Relaxed structures from a DFT study of Cu(C2H4) adsorbed on Al/Cu-terminated η2-CuAl(001) (axes b < c < a)

They can include metastable forms and reference structures, such as a clean host or a free molecule. Learned potentials proposed many of the starting structures, and made any amorphous part.

A slab (Al60C2Cu56H4), relaxed in rev-vdW-DF2 with the first 80 atoms held:
122
Lattice="11.861 0 0 -5.7262 10.3872 0 0 0 27.5" pbc="T T F"
Al 3.222 1.439 6
Cu 5.719 1.651 6.026
Al -0.295 3.516 6
Cu 2.202 3.728 6.026
Al 8.048 5.594 6
Cu -1.315 5.806 6.026
Al 4.531 7.671 6
Cu 7.028 7.883 6.026
Al 1.013 9.749 6
Cu 3.511 9.961 6.026
Al 8.217 1.863 6.053
Al 4.699 3.94 6.053
Al 1.182 6.018 6.053
Al -2.335 8.095 6.053
Al 6.008 10.173 6.053
Cu 1.074 1.818 7.314
Cu 9.417 3.895 7.314
Cu 5.9 5.973 7.314
Cu 2.382 8.05 7.314
Cu -1.135 10.128 7.314
Cu 10.333 1.429 7.399
Cu 6.815 3.507 7.399
Cu 3.298 5.584 7.399
Cu -0.219 7.662 7.399
Cu -3.737 9.739 7.399
Al 5.745 1.694 8.638
Al 2.228 3.772 8.638
Al -1.29 5.849 8.638
Al 7.054 7.926 8.638
Al 3.536 10.004 8.638
Al 2.954 0.985 8.86
Al -0.563 3.063 8.86
Al 7.78 5.14 8.86
Al 4.263 7.217 8.86
Al 0.745 9.295 8.86
Al 0.163 0.276 9.083
Al 8.507 2.353 9.083
Al 4.989 4.431 9.083
Al 1.472 6.508 9.083
Al -2.046 8.586 9.083
Cu 7.436 0.541 10.321
Cu 3.919 2.618 10.321
Cu 0.401 4.696 10.321
Cu -3.116 6.773 10.321
Cu 5.227 8.851 10.321
Cu 4.834 0.152 10.406
Cu 1.317 2.229 10.406
Cu -2.201 4.307 10.406
Cu 6.143 6.384 10.406
Cu 2.625 8.462 10.406
Al 9.552 0.107 11.668
Cu 0.189 0.319 11.694
Al 2.686 0.531 11.72
Al 6.035 2.185 11.668
Cu 8.532 2.397 11.694
Al -0.832 2.608 11.72
Al 2.517 4.262 11.668
Cu 5.015 4.474 11.694
Al 7.512 4.686 11.72
Al -1 6.34 11.668
Cu 1.497 6.551 11.694
Al 3.995 6.763 11.72
Al -4.518 8.417 11.668
Cu -2.02 8.629 11.694
Al 0.477 8.841 11.72
Cu 7.404 0.486 12.982
Cu 3.886 2.564 12.982
Cu 0.369 4.641 12.982
Cu -3.148 6.718 12.982
Cu 5.195 8.796 12.982
Cu 4.802 0.097 13.067
Cu 1.284 2.175 13.067
Cu -2.233 4.252 13.067
Cu 6.111 6.33 13.067
Cu 2.593 8.407 13.067
Al 0.214 0.362 14.305
Al 8.557 2.44 14.305
Al 5.04 4.517 14.305
Al 1.523 6.595 14.305
Al -1.995 8.672 14.305
Al 2.268 3.843 14.525
Al -1.254 5.911 14.543
Al 7.09 7.996 14.522
Al 5.755 1.747 14.561
Al 3.58 10.009 14.587
Al 2.95 1.035 14.738
Al -0.538 3.107 14.738
Al 4.32 7.229 14.736
Al 0.747 9.332 14.75
Al 7.81 5.19 14.75
Cu 7.674 0.906 15.973
Cu 10.206 1.321 16.047
Cu 6.776 3.359 16.046
Cu 3.212 5.444 16.067
Cu -0.297 7.521 16.094
Cu -3.823 9.592 16.062
Cu 4.185 3.056 16.184
Cu 0.654 5.145 16.187
Cu -2.859 7.194 16.177
Cu 5.471 9.295 16.182
Al 0.564 0.999 17.077
Al 5.418 5.119 17.116
Al 1.927 7.261 17.132
Al -1.623 9.313 17.111
Cu 3.031 1.139 17.24
Cu -0.492 3.205 17.225
Cu 4.367 7.364 17.239
Al 1.987 3.382 17.288
Cu 7.869 5.257 17.263
Al -1.564 5.388 17.286
Al 6.822 7.53 17.294
Cu 0.845 9.457 17.276
Al 5.498 1.339 17.393
Al 8.835 2.924 17.549
Al 3.414 9.643 17.604
Cu 7.611 0.989 18.459
H 10.525 0.215 19.356
C 9.434 0.327 19.479
C 9.042 1.799 19.611
H 9.916 2.469 19.58
H 3.379 10.088 20.319
H 8.457 2.057 20.503

A slab (Al60C2Cu56H4), relaxed in rev-vdW-DF2 with the first 80 atoms held:
122
Lattice="11.861 0 0 -5.7262 10.3872 0 0 0 27.5" pbc="T T F"
Al 3.222 1.439 6
Cu 5.719 1.651 6.026
Al -0.295 3.516 6
Cu 2.202 3.728 6.026
Al 8.048 5.594 6
Cu -1.315 5.806 6.026
Al 4.531 7.671 6
Cu 7.028 7.883 6.026
Al 1.013 9.749 6
Cu 3.511 9.961 6.026
Al 8.217 1.863 6.053
Al 4.699 3.94 6.053
Al 1.182 6.018 6.053
Al -2.335 8.095 6.053
Al 6.008 10.173 6.053
Cu 1.074 1.818 7.314
Cu 9.417 3.895 7.314
Cu 5.9 5.973 7.314
Cu 2.382 8.05 7.314
Cu -1.135 10.128 7.314
Cu 10.333 1.429 7.399
Cu 6.815 3.507 7.399
Cu 3.298 5.584 7.399
Cu -0.219 7.662 7.399
Cu -3.737 9.739 7.399
Al 5.745 1.694 8.638
Al 2.228 3.772 8.638
Al -1.29 5.849 8.638
Al 7.054 7.926 8.638
Al 3.536 10.004 8.638
Al 2.954 0.985 8.86
Al -0.563 3.063 8.86
Al 7.78 5.14 8.86
Al 4.263 7.217 8.86
Al 0.745 9.295 8.86
Al 0.163 0.276 9.083
Al 8.507 2.353 9.083
Al 4.989 4.431 9.083
Al 1.472 6.508 9.083
Al -2.046 8.586 9.083
Cu 7.436 0.541 10.321
Cu 3.919 2.618 10.321
Cu 0.401 4.696 10.321
Cu -3.116 6.773 10.321
Cu 5.227 8.851 10.321
Cu 4.834 0.152 10.406
Cu 1.317 2.229 10.406
Cu -2.201 4.307 10.406
Cu 6.143 6.384 10.406
Cu 2.625 8.462 10.406
Al 9.552 0.107 11.668
Cu 0.189 0.319 11.694
Al 2.686 0.531 11.72
Al 6.035 2.185 11.668
Cu 8.532 2.397 11.694
Al -0.832 2.608 11.72
Al 2.517 4.262 11.668
Cu 5.015 4.474 11.694
Al 7.512 4.686 11.72
Al -1 6.34 11.668
Cu 1.497 6.551 11.694
Al 3.995 6.763 11.72
Al -4.518 8.417 11.668
Cu -2.02 8.629 11.694
Al 0.477 8.841 11.72
Cu 7.404 0.486 12.982
Cu 3.886 2.564 12.982
Cu 0.369 4.641 12.982
Cu -3.148 6.718 12.982
Cu 5.195 8.796 12.982
Cu 4.802 0.097 13.067
Cu 1.284 2.175 13.067
Cu -2.233 4.252 13.067
Cu 6.111 6.33 13.067
Cu 2.593 8.407 13.067
Al 0.214 0.362 14.305
Al 8.557 2.44 14.305
Al 5.04 4.517 14.305
Al 1.523 6.595 14.305
Al -1.995 8.672 14.305
Al -1.246 5.915 14.522
Al 7.09 7.988 14.543
Al 3.579 10.073 14.525
Al 5.787 1.728 14.561
Al 2.211 3.812 14.587
Al 2.986 1.005 14.75
Al -0.581 3.119 14.736
Al 4.289 7.261 14.738
Al 0.791 9.315 14.738
Al 7.809 5.191 14.75
Cu 4.123 3.003 15.974
Cu 6.705 3.401 16.046
Cu 3.265 5.421 16.047
Cu 10.252 1.287 16.066
Cu -0.306 7.515 16.062
Cu -3.823 9.603 16.094
Cu 7.691 0.986 16.184
Cu 0.673 5.124 16.182
Cu -2.872 7.202 16.177
Cu 5.499 9.289 16.187
Al 0.603 1.039 17.132
Al 8.902 3.061 17.116
Al 1.912 7.209 17.077
Al -1.613 9.307 17.111
Cu -0.486 3.225 17.239
Cu 4.354 7.349 17.225
Cu 0.843 9.437 17.24
Cu 3.049 1.151 17.276
Cu 7.84 5.274 17.264
Al -1.526 5.455 17.294
Al 6.782 7.463 17.286
Al 3.311 9.606 17.288
Al 5.553 1.307 17.393
Al 5.33 4.994 17.549
Al 1.97 3.49 17.605
Cu 4.226 2.989 18.459
H 2.135 5.16 19.363
C 2.763 4.261 19.482
C 4.241 4.633 19.613
H 4.404 5.721 19.577
H 2.377 3.665 20.319
H 4.75 4.25 20.507

A slab (Al60C2Cu56H4), relaxed in rev-vdW-DF2 with the first 80 atoms held:
122
Lattice="11.861 0 0 -5.7262 10.3872 0 0 0 27.5" pbc="T T F"
Al 3.222 1.439 6
Cu 5.719 1.651 6.026
Al -0.295 3.516 6
Cu 2.202 3.728 6.026
Al 8.048 5.594 6
Cu -1.315 5.806 6.026
Al 4.531 7.671 6
Cu 7.028 7.883 6.026
Al 1.013 9.749 6
Cu 3.511 9.961 6.026
Al 8.217 1.863 6.053
Al 4.699 3.94 6.053
Al 1.182 6.018 6.053
Al -2.335 8.095 6.053
Al 6.008 10.173 6.053
Cu 1.074 1.818 7.314
Cu 9.417 3.895 7.314
Cu 5.9 5.973 7.314
Cu 2.382 8.05 7.314
Cu -1.135 10.128 7.314
Cu 10.333 1.429 7.399
Cu 6.815 3.507 7.399
Cu 3.298 5.584 7.399
Cu -0.219 7.662 7.399
Cu -3.737 9.739 7.399
Al 5.745 1.694 8.638
Al 2.228 3.772 8.638
Al -1.29 5.849 8.638
Al 7.054 7.926 8.638
Al 3.536 10.004 8.638
Al 2.954 0.985 8.86
Al -0.563 3.063 8.86
Al 7.78 5.14 8.86
Al 4.263 7.217 8.86
Al 0.745 9.295 8.86
Al 0.163 0.276 9.083
Al 8.507 2.353 9.083
Al 4.989 4.431 9.083
Al 1.472 6.508 9.083
Al -2.046 8.586 9.083
Cu 7.436 0.541 10.321
Cu 3.919 2.618 10.321
Cu 0.401 4.696 10.321
Cu -3.116 6.773 10.321
Cu 5.227 8.851 10.321
Cu 4.834 0.152 10.406
Cu 1.317 2.229 10.406
Cu -2.201 4.307 10.406
Cu 6.143 6.384 10.406
Cu 2.625 8.462 10.406
Al 9.552 0.107 11.668
Cu 0.189 0.319 11.694
Al 2.686 0.531 11.72
Al 6.035 2.185 11.668
Cu 8.532 2.397 11.694
Al -0.832 2.608 11.72
Al 2.517 4.262 11.668
Cu 5.015 4.474 11.694
Al 7.512 4.686 11.72
Al -1 6.34 11.668
Cu 1.497 6.551 11.694
Al 3.995 6.763 11.72
Al -4.518 8.417 11.668
Cu -2.02 8.629 11.694
Al 0.477 8.841 11.72
Cu 7.404 0.486 12.982
Cu 3.886 2.564 12.982
Cu 0.369 4.641 12.982
Cu -3.148 6.718 12.982
Cu 5.195 8.796 12.982
Cu 4.802 0.097 13.067
Cu 1.284 2.175 13.067
Cu -2.233 4.252 13.067
Cu 6.111 6.33 13.067
Cu 2.593 8.407 13.067
Al 0.214 0.362 14.305
Al 8.557 2.44 14.305
Al 5.04 4.517 14.305
Al 1.523 6.595 14.305
Al -1.995 8.672 14.305
Al -1.244 5.915 14.533
Al 7.096 7.999 14.532
Al 3.572 10.076 14.532
Al 5.764 1.704 14.602
Al 2.23 3.8 14.594
Al -0.567 3.117 14.742
Al 0.798 9.317 14.743
Al 2.979 1.033 14.758
Al 7.808 5.205 14.756
Al 4.305 7.271 14.76
Cu 6.743 3.386 16.041
Cu 10.253 1.294 16.07
Cu 4.164 3.033 16.083
Cu 3.228 5.457 16.054
Cu -0.3 7.529 16.071
Cu -3.815 9.608 16.082
Cu 7.694 1.001 16.2
Cu 0.676 5.144 16.196
Cu -2.854 7.221 16.178
Cu 5.49 9.293 16.177
Al 0.602 1.027 17.115
Al 8.935 3.081 17.122
Al 1.901 7.239 17.119
Al -1.598 9.342 17.112
Cu -0.466 3.231 17.246
Al 5.391 5.098 17.197
Cu 0.844 9.47 17.249
Cu 3.048 1.149 17.268
Cu 7.873 5.302 17.263
Al -1.511 5.475 17.313
Cu 4.36 7.371 17.27
Al 6.817 7.525 17.298
Al 3.315 9.628 17.311
Al 5.597 1.376 17.534
Al 2.003 3.474 17.509
Cu 4.154 3.043 18.581
H 3.666 5.108 20.135
H 5.928 4.012 20.242
C 5.018 3.432 20.41
C 3.759 4.042 20.353
H 2.894 3.575 20.828
H 5.151 2.477 20.922

A slab (Al60C2Cu56H4), relaxed in rev-vdW-DF2 with the first 80 atoms held:
122
Lattice="11.861 0 0 -5.7262 10.3872 0 0 0 27.5" pbc="T T F"
Al 3.222 1.439 6
Cu 5.719 1.651 6.026
Al -0.295 3.516 6
Cu 2.202 3.728 6.026
Al 8.048 5.594 6
Cu -1.315 5.806 6.026
Al 4.531 7.671 6
Cu 7.028 7.883 6.026
Al 1.013 9.749 6
Cu 3.511 9.961 6.026
Al 8.217 1.863 6.053
Al 4.699 3.94 6.053
Al 1.182 6.018 6.053
Al -2.335 8.095 6.053
Al 6.008 10.173 6.053
Cu 1.074 1.818 7.314
Cu 9.417 3.895 7.314
Cu 5.9 5.973 7.314
Cu 2.382 8.05 7.314
Cu -1.135 10.128 7.314
Cu 10.333 1.429 7.399
Cu 6.815 3.507 7.399
Cu 3.298 5.584 7.399
Cu -0.219 7.662 7.399
Cu -3.737 9.739 7.399
Al 5.745 1.694 8.638
Al 2.228 3.772 8.638
Al -1.29 5.849 8.638
Al 7.054 7.926 8.638
Al 3.536 10.004 8.638
Al 2.954 0.985 8.86
Al -0.563 3.063 8.86
Al 7.78 5.14 8.86
Al 4.263 7.217 8.86
Al 0.745 9.295 8.86
Al 0.163 0.276 9.083
Al 8.507 2.353 9.083
Al 4.989 4.431 9.083
Al 1.472 6.508 9.083
Al -2.046 8.586 9.083
Cu 7.436 0.541 10.321
Cu 3.919 2.618 10.321
Cu 0.401 4.696 10.321
Cu -3.116 6.773 10.321
Cu 5.227 8.851 10.321
Cu 4.834 0.152 10.406
Cu 1.317 2.229 10.406
Cu -2.201 4.307 10.406
Cu 6.143 6.384 10.406
Cu 2.625 8.462 10.406
Al 9.552 0.107 11.668
Cu 0.189 0.319 11.694
Al 2.686 0.531 11.72
Al 6.035 2.185 11.668
Cu 8.532 2.397 11.694
Al -0.832 2.608 11.72
Al 2.517 4.262 11.668
Cu 5.015 4.474 11.694
Al 7.512 4.686 11.72
Al -1 6.34 11.668
Cu 1.497 6.551 11.694
Al 3.995 6.763 11.72
Al -4.518 8.417 11.668
Cu -2.02 8.629 11.694
Al 0.477 8.841 11.72
Cu 7.404 0.486 12.982
Cu 3.886 2.564 12.982
Cu 0.369 4.641 12.982
Cu -3.148 6.718 12.982
Cu 5.195 8.796 12.982
Cu 4.802 0.097 13.067
Cu 1.284 2.175 13.067
Cu -2.233 4.252 13.067
Cu 6.111 6.33 13.067
Cu 2.593 8.407 13.067
Al 0.214 0.362 14.305
Al 8.557 2.44 14.305
Al 5.04 4.517 14.305
Al 1.523 6.595 14.305
Al -1.995 8.672 14.305
Al 5.777 1.768 14.524
Al 2.272 3.838 14.517
Al 7.098 8.007 14.521
Al 3.589 10.078 14.513
Al -1.284 5.845 14.601
Al 2.983 1.024 14.746
Al -0.507 3.074 14.743
Al 7.765 5.189 14.733
Al 4.284 7.268 14.744
Al 0.795 9.366 14.764
Cu -0.316 7.569 15.93
Cu 10.237 1.291 16.075
Cu 6.738 3.35 16.077
Cu 0.623 5.12 16.131
Cu 3.199 5.445 16.067
Cu -2.839 7.175 16.12
Cu -3.786 9.579 16.088
Cu 7.679 0.964 16.193
Cu 4.172 3.047 16.168
Cu 5.49 9.284 16.169
Al 0.58 0.982 17.111
Al 8.946 3.098 17.149
Al 5.413 5.14 17.099
Cu 3.026 1.133 17.25
Cu 7.88 5.292 17.218
Al 1.875 7.167 17.223
Cu 4.352 7.362 17.242
Al 5.462 1.233 17.276
Cu -0.48 3.227 17.253
Al 1.986 3.396 17.295
Al 6.841 7.525 17.274
Cu 0.823 9.425 17.295
Al 3.297 9.589 17.28
Al -1.472 5.522 17.621
Al -1.766 9.211 17.567
Cu -0.228 7.471 18.396
H -3.1 8.341 19.433
C -2.004 8.216 19.481
C -1.629 6.742 19.641
H -2.512 6.084 19.653
H -1.611 8.856 20.282
H -1.017 6.499 20.52

A slab (Al60C2Cu56H4), relaxed in rev-vdW-DF2 with the first 80 atoms held:
122
Lattice="11.861 0 0 -5.7262 10.3872 0 0 0 27.5" pbc="T T F"
Al 3.222 1.439 6
Cu 5.719 1.651 6.026
Al -0.295 3.516 6
Cu 2.202 3.728 6.026
Al 8.048 5.594 6
Cu -1.315 5.806 6.026
Al 4.531 7.671 6
Cu 7.028 7.883 6.026
Al 1.013 9.749 6
Cu 3.511 9.961 6.026
Al 8.217 1.863 6.053
Al 4.699 3.94 6.053
Al 1.182 6.018 6.053
Al -2.335 8.095 6.053
Al 6.008 10.173 6.053
Cu 1.074 1.818 7.314
Cu 9.417 3.895 7.314
Cu 5.9 5.973 7.314
Cu 2.382 8.05 7.314
Cu -1.135 10.128 7.314
Cu 10.333 1.429 7.399
Cu 6.815 3.507 7.399
Cu 3.298 5.584 7.399
Cu -0.219 7.662 7.399
Cu -3.737 9.739 7.399
Al 5.745 1.694 8.638
Al 2.228 3.772 8.638
Al -1.29 5.849 8.638
Al 7.054 7.926 8.638
Al 3.536 10.004 8.638
Al 2.954 0.985 8.86
Al -0.563 3.063 8.86
Al 7.78 5.14 8.86
Al 4.263 7.217 8.86
Al 0.745 9.295 8.86
Al 0.163 0.276 9.083
Al 8.507 2.353 9.083
Al 4.989 4.431 9.083
Al 1.472 6.508 9.083
Al -2.046 8.586 9.083
Cu 7.436 0.541 10.321
Cu 3.919 2.618 10.321
Cu 0.401 4.696 10.321
Cu -3.116 6.773 10.321
Cu 5.227 8.851 10.321
Cu 4.834 0.152 10.406
Cu 1.317 2.229 10.406
Cu -2.201 4.307 10.406
Cu 6.143 6.384 10.406
Cu 2.625 8.462 10.406
Al 9.552 0.107 11.668
Cu 0.189 0.319 11.694
Al 2.686 0.531 11.72
Al 6.035 2.185 11.668
Cu 8.532 2.397 11.694
Al -0.832 2.608 11.72
Al 2.517 4.262 11.668
Cu 5.015 4.474 11.694
Al 7.512 4.686 11.72
Al -1 6.34 11.668
Cu 1.497 6.551 11.694
Al 3.995 6.763 11.72
Al -4.518 8.417 11.668
Cu -2.02 8.629 11.694
Al 0.477 8.841 11.72
Cu 7.404 0.486 12.982
Cu 3.886 2.564 12.982
Cu 0.369 4.641 12.982
Cu -3.148 6.718 12.982
Cu 5.195 8.796 12.982
Cu 4.802 0.097 13.067
Cu 1.284 2.175 13.067
Cu -2.233 4.252 13.067
Cu 6.111 6.33 13.067
Cu 2.593 8.407 13.067
Al 0.214 0.362 14.305
Al 8.557 2.44 14.305
Al 5.04 4.517 14.305
Al 1.523 6.595 14.305
Al -1.995 8.672 14.305
Al 2.268 3.842 14.526
Al -1.254 5.911 14.543
Al 7.09 7.996 14.522
Al 5.755 1.747 14.562
Al 3.58 10.009 14.587
Al 2.95 1.035 14.738
Al -0.539 3.107 14.738
Al 7.81 5.19 14.75
Al 4.32 7.23 14.736
Al 0.748 9.332 14.75
Cu 7.675 0.906 15.974
Cu 10.206 1.321 16.047
Cu 6.776 3.359 16.044
Cu 3.212 5.444 16.066
Cu -0.297 7.521 16.094
Cu -3.823 9.592 16.062
Cu 4.185 3.056 16.184
Cu 0.654 5.146 16.187
Cu -2.858 7.195 16.178
Cu 5.472 9.295 16.182
Al 0.564 0.999 17.077
Al 5.418 5.119 17.116
Al 1.928 7.261 17.132
Al -1.622 9.313 17.111
Cu 3.031 1.139 17.24
Cu -0.492 3.206 17.224
Cu 4.367 7.364 17.239
Al 1.988 3.382 17.288
Cu 7.868 5.257 17.263
Al -1.565 5.387 17.285
Al 6.823 7.53 17.295
Cu 0.845 9.458 17.276
Al 5.499 1.341 17.396
Al 8.833 2.923 17.55
Al 3.416 9.645 17.605
Cu 7.612 0.988 18.46
H 10.522 0.206 19.374
C 9.43 0.323 19.483
C 9.045 1.796 19.614
H 9.921 2.464 19.574
H 3.363 10.084 20.318
H 8.463 2.058 20.508
